Compound	Case	Method	Remark	Result
α-cristobalite SiO2(101) with 4.9 F per nm²	etch step (*O)3SiF + H(g) → (*O)2SiHF + *O• (H• breaking the Si-O back bond, from the Si side), 1.63 nm² cell	transition-state theory on HSE06-D3(BJ)//r2SCAN+rVV10 with a ωB97M-V cluster correction	r2SCAN+rVV10 missed its lab check on barriers; a lower path may exist; semilocal DFT tends to lower or remove radicals' barriers; the saddle may be that of another motion	base-10 logarithm of the reaction rate in s⁻¹ per unoccupied site, starting from the gaseous reactant at 1 Torr and 25 °C -29.5; base-10 logarithm of the reaction rate in s⁻¹ per unoccupied site, starting from the gaseous reactant at 1 Torr and 250 °C -14.7; base-10 logarithm of the reaction rate in s⁻¹ per unoccupied site, starting from the gaseous reactant at 1 Torr and 600 °C -6.9
bare Si(001)-(2×1) surface with rebonded SB steps	reaction SiHCl3(g) → SiCl3* + H* (dissociative adsorption) at two neighbouring rebonded atoms at a step's foot (bare Si and bare Si), 4.73 nm² supercell	transition-state theory on RPBE//r2SCAN+rVV10	r2SCAN+rVV10 missed its lab check on barriers; a structure isn't fully relaxed; its electronic state is in doubt; the steps were kept buckled, though a level form with spins is lower in some methods	log₁₀ of the rate of crossing the barrier from the gas, per free site, in s⁻¹, at p = 1 Torr and T = 400 °C -1.9; log₁₀ of the rate of crossing the barrier from the gas, per free site, in s⁻¹, at p = 1 Torr and T = 600 °C -1.1; log₁₀ of the rate of crossing the barrier from the gas, per free site, in s⁻¹, at p = 1 Torr and T = 800 °C -0.5; log₁₀ of the rate of crossing the barrier from the gas, per free site, in s⁻¹, at p = 1 Torr and T = 1000 °C -0.1